{"formula": "Na₂AlInSi₄O₁₂", "sg": "C2", "xc": "MACE-MPA-0 (machine-learned potential)", "ΔHf [eV atom⁻¹]": -2.7}
{"formula": "ZnGaAl", "sg": "R3̄m", "xc": "PET-OMAD-S (machine-learned potential)", "ΔHf [eV atom⁻¹]": 0.0}
{"formula": "NaTi₂O₄", "sg": "Fd3̄m", "xc": "DFT (PBE)", "ΔHf [eV atom⁻¹]": -2.7}
{"formula": "W₂MoS₃Se₃", "sg": "Cm", "xc": "PET-OMAD-S (machine-learned potential)", "remark": "doubtful: it includes the strain energy of another functional's geometry", "ΔHf [eV atom⁻¹]": -0.8}
{"formula": "3R-NbS2", "sg": "R3m", "xc": "SCAN", "remark": "doubtful: it includes the strain energy of another functional's geometry", "ΔHf [eV atom⁻¹]": -1.2, "measured": "NbS2 (phase not stated): formation enthalpy -356 kJ/mol (298.15 K)"}
{"formula": "TiRuO₃", "sg": "R3c", "xc": "MACE-MPA-0 (machine-learned potential)", "ΔHf [eV atom⁻¹]": -2.1}
{"formula": "tetragonal BaSnF₄", "case": "2D form, layer count 1", "xc": "PBE+D3(BJ)", "ΔHf [eV atom⁻¹]": -3.1}
{"formula": "GaAlInB₅N₈", "sg": "Pm", "xc": "PET-OMAD-S (machine-learned potential)", "ΔHf [eV atom⁻¹]": -0.6}
{"formula": "BaCa3Ti4O12", "sg": "Im-3m", "xc": "DFT (PBE)", "ΔHf [eV atom⁻¹]": -3.1}
{"formula": "HfSnSe2S2", "case": "sheet", "xc": "RPBE", "ΔHf [eV atom⁻¹]": -0.8}
{"formula": "orthorhombic Cu2GeSe3", "sg": "Imm2", "xc": "DFT (PBE)", "remark": "doubtful: it includes the strain energy of another functional's geometry", "ΔHf [eV atom⁻¹]": -0.2, "measured": "formation enthalpy -173.9 kJ/mol, or -0.3004 eV/atom (298 K, EMF)"}
{"formula": "Pb₂ZrNbO₆", "sg": "P4/m", "xc": "DFT (PBEsol)", "ΔHf [eV atom⁻¹]": -2.3}
{"formula": "Mg₂SnSiO₆", "sg": "R3", "xc": "DFT (PBE)", "ΔHf [eV atom⁻¹]": -2.3}
{"formula": "ScInO₃", "sg": "R32", "xc": "DFT-LDA", "remark": "doubtful: it includes the strain energy of another functional's geometry", "ΔHf [eV atom⁻¹]": -2.9}
{"formula": "Li₇AgAuN₃", "sg": "R3m", "xc": "DFT (PBE)", "ΔHf [eV atom⁻¹]": -0.3}
{"formula": "NbW₃S₈", "sg": "Cm", "xc": "DFT (r2SCAN)", "remark": "doubtful: it includes the strain energy of another functional's geometry", "ΔHf [eV atom⁻¹]": -1.0}